Calculated properties

Formula; Symmetry; Theory; Theoretical bandgap [eV]
La6Ni4N6Sb3P; Amm2; PBEsol+DMFT; 0.00